Computed values

formula, symmetry, system, theory, remark, Ti···C contact distance for the 3rd to 4th closest of the C atoms adjacent to Ti or to its site before relaxation [Å], longitudinal spring constant between titanium and its 3rd through 4th nearest carbon atoms among the neighbors of its relaxed and initial positions [eV/Å²], Ti–Si distance (4th to 5th nearest Si among the neighbors of Ti and of its initial site) [Å], k_stretch(Ti–Si) for the 4th–5th closest Si to Ti among those adjacent to it or to its initial site [eV/Å²], titanium–silicon separation for the 6th closest Si in the combined coordination environment of Ti and its unrelaxed site [Å], k_stretch(Ti–Si) for the 6th closest Si to Ti among those adjacent to it or to its initial site [eV/Å²]
4H-CSi, "P63mc, #186", "Ti on the C site, 4H phase, off-center Ti_C(h) in the +2 charge state, akin to a vacancy-interstitial complex", HSE06 hybrid DFT, "from a small supercell, whose images affect the defect strongly", 2.41, 2.2, 2.42, 8.2, 3.28, -1.1